tetragonal (P42/nmc) ZrO2 with Ti on 12.5% of the cation sites, clamped to the polar phase's (001) plane at 0% biaxial strain, in its own lowest orientation, one quasi-random Zr28Ti4O64 cell by HSE06 on r2SCAN+rVV10 geometries (remark: not checked against measurements) -> theoretical E_gap (counting any defect levels) 4.89 eV
HfO2 (Pca21), Mg on Hf's site next to Si on Hf's site, charge -2, C1 symmetry, local vibrational mode: the 2nd highest of 2, mainly a stretch of O-Si by r2SCAN (remark: its lab check passed, but had no case like this; the structure may be metastable in r2SCAN; may lie within the host's longitudinal optical band) -> ν_harm 804 cm⁻¹, harmonic wavenumber for ²⁸Si → ³⁰Si isotopic substitution at the Si atom of the defect 799 cm⁻¹
Hf(CH3O)3F···CH3OH precursor complex on the gas-phase protolysis pathway to Hf(CH3O)4 + HF, singlet state by PW6B95-D3(BJ)//ωB97X-D3(BJ) (remark: not checked against measurements) -> ΔH(298 K) relative to separated reactants -52.4 kJ/mol
polar orthorhombic (Pca21) HfO2 with Sr on 6.25% of the cation sites and Nb on 12.5% of the cation sites, stress-free, one quasi-random Hf26Nb4Sr2O64 cell, uniform polarization reversal through the tetragonal structure by r2SCAN (remark: not checked against measurements; the tetragonal structure is distorted) -> switching barrier E_b 45.4 meV per formula unit, energy difference between the reversed and initial states at fixed dopant positions -19.4 meV per formula unit, P_s along c (ΔP/2) 48.4 μC/cm2
cubic CaF2 (Fm-3m, cubic), Y–H defect pair (Y_Ca–H_i), charge 0, atom: Ca with 8 F at 2.34 to 2.40 Å, 2.7 Å from the defect by PBEsol ΔSCF on r2SCAN geometries (remark: such values missed their lab check, which had only other elements) -> Ca 2p BE shift vs. pristine crystal -0.18 eV
otherwise chlorine-terminated Ge(001) 2x1 surface, reaction CH3* + H* → CH4(g) (recombinative desorption) at the two atoms of one dimer (Ge-CH3 and Ge-H), surface cell area 2.56 nm² by HSE06-D3(BJ)//r2SCAN+rVV10 (remark: not checked against measurements) -> net reaction energy to the desorbed, separated products 1.14 eV, energy of reaction to the adsorbed products (desorption not included) 0.83 eV, E_des (product) 0.31 eV
gas-phase ion-pair formation e⁻ + In(NH2)(NHtBu)2 → In(NH2)(NHtBu)⁻ + NHtBu⁺ (rearranged) + e⁻ by PBE0-D3(BJ)//ωB97X-D3(BJ) (remark: not checked against measurements) -> thermochemical threshold E_th(0 K) 5.80 eV
amorphous Ga-Zn oxide (Ga:Zn = 1:5), H atom (of a hydroxyl; nearest O at 0.987 and 1.84 Å; its O has Zn at 1.97 Å (which has 4 O), Zn at 2.04 Å (4 O), Zn at 2.12 Å (5 O)) at interstitial H (charge +1; as a hydroxyl; nearest metals Zn at 2.4 Å, Zn at 2.4 Å, Zn at 2.5 Å, Zn at 2.5 Å and Zn at 2.7 Å) by HSE06 on r2SCAN geometries (remark: such values missed their lab check, which had only other elements; a learned potential made the glass) -> ²H quadrupole coupling C_Q (eQV_zz/h) 0.227 MHz, electric field gradient asymmetry parameter 0.05